Computed values

crystal & symmetry & case & functional & remark & result \\
\hline
amorphous oxide of Ga and Zn in the atomic ratio 5:1 & - & O atom (bonded to 3 Ga and 1 Zn; to 2 Ga and 1 Zn without the defect; 2.50 Å from the defect) at interstitial H (charge -1; as H on metal; nearest metals Ga at 1.7 Å, Ga at 2.0 Å, Ga at 2.5 Å, Zn at 2.9 Å and Ga at 3.1 Å) & HSE06 on r2SCAN geometries & such values missed their lab check; a learned potential made the glass; usually not the lowest form at this charge & quadrupole coupling C_Q of ¹⁷O 3.71 MHz \\
gas-phase DI channel e⁻ + IrF2 → 2e⁻ + IrF⁺ + F & - & - & ωB97M-V//ωB97X-D3(BJ) & not checked against measurements & thermochemical threshold energy at 0 K 14.26 eV \\
amorphous HfO2 with 6.7 OH/nm² & - & reaction O-H* + Hf(MeCp)2Me(OMe) → O-Hf(MeCp)2(OMe)* + CH4 (Hf(MeCp)2Me(OMe) = methoxo(methyl)bis(methylcyclopentadienyl)hafnium), 1.19 nm² supercell, gas pressure 10 Pa & transition-state theory on optB88-vdW//r2SCAN+rVV10 & r2SCAN+rVV10 missed its lab check on sticking probabilities; a lower path may exist; one patch of a glass that a learned potential made; with estimated vibrations & Arrhenius activation energy of the reaction from the adsorbed state (250 °C) 0.97 eV; log10 of the rate constant of the reaction from the adsorbed state in s⁻¹ (250 °C) 1.3; log10 of the reverse rate constant in s⁻¹ (250 °C) -9.2; log10 of the reaction probability per collision (250 °C) -2.5 \\
amorphous InGaZnO4 of low density (4.75 g/cm³) & - & Zn atom (neighbours O at 1.89, 1.90 and 2.04 Å; nearest metal In at 2.83 Å; 1.87 Å from the defect) at an O vacancy (charge +1; the missing O was bonded to 1 In, 1 Ga and 1 Zn; nearest metals Zn at 1.9 Å, In at 2.1 Å, Ga at 2.1 Å, Ga at 3.1 Å and Zn at 3.7 Å) & LAK on r2SCAN geometries & not checked against measurements; a learned potential made the glass; the isotropic part lacks core polarization; this form is never the stable one in HSE06 & isotropic ⁶⁷Zn hyperfine coupling 59.7 MHz; principal ⁶⁷Zn hyperfine value (smallest in size) 53.4 MHz; principal ⁶⁷Zn hyperfine value (middle in size) 54.2 MHz; principal ⁶⁷Zn hyperfine value (largest in size) 71.5 MHz \\
amorphous Al2O3 with 7.2 OH/nm² & - & inhibitor layer of 2,2,6,6-tetramethyl-3,5-heptanedione (enol) (bound by Hthd + OH* → C11H19O2* + H2O), slab cell with a surface area of 1.11 nm² & HSE06-D3(BJ)//r2SCAN+rVV10 & r2SCAN+rVV10 missed its lab check on layers' densities and losses; one patch of a glass that a learned potential made; the slab has a lower form & saturation coverage (until sites run out or further molecules gain over 1.0 eV less than the first) 1.8 molecules per nm² \\
SiH(NMe2)3 adsorbed on amorphous Si3N4 with 4.3 NH2 and 4.3 NH per nm² & - & 0.86 intact molecules per nm² & r2SCAN+rVV10 & one small patch, and a learned potential made the glass; the surface is metastable, as it has a lower form & shortest nonbonded distance from adsorbate H to surface H 2.08 Å \\
gas-phase dissociative ionization e⁻ + AlF3(NHMe2) → AlF3⁺ + HNMe2 + 2 e⁻ & - & - & CCSD(T)//ωB97X-D3(BJ) & not checked against measurements & thermochemical threshold energy at 0 K 16.51 eV \\
gas-phase dissociation RuMeCl2⁺ → RuMeCl + Cl⁺ & - & - & ωB97M-V//ωB97X-D3(BJ) & not checked against measurements; a ground state's spin is unsure & dissociation energy at 0 K 7.36 eV \\
niobium disilicide & P6_222, No. 180 & free-standing (0001) nanofilm (thickness 0.44 nm), 2 ML thick & r2SCAN meta-GGA & - & density of states at the Fermi level 0.519 states/(eV atom) \\
gas-phase electron-impact dissociative ionization MoF3 + e⁻ → F⁺ + MoF2 + 2e⁻ & - & - & B2GP-PLYP-D3(BJ)//ωB97X-D3(BJ) & not checked against measurements & thermochemical threshold energy at 0 K 22.80 eV \\
HF adsorbed on fluorinated bixbyite In2O3(111), with 10.1 F per nm² & - & coverage 0.56 per nm², intact & rev-vdW-DF2//r2SCAN+rVV10 & not checked against measurements; one of several forms of this termination & adsorption energy (negative if bound) -0.97 eV \\
near-interface N dangling bond back-bonded to two Ga and one Al for Si3N4 on polar Al0.25Ga0.75N faces & - & 1.0 Å into the Al0.25Ga0.75N from interface 2, the N face, (000-1), of Al0.25Ga0.75N against Si3N4, total charge 0, reaction: N• + H2 → N-H + H & RPBE & one path at one site in one model; the bonds that change differ from those named; the released atom ends up bonded, not free; an end point may not be fully relaxed; more than one step, with one saddle converged; not checked against measurements & energy of the transition state relative to the neutral dangling bond alone and H2 in the gas 1.29 eV \\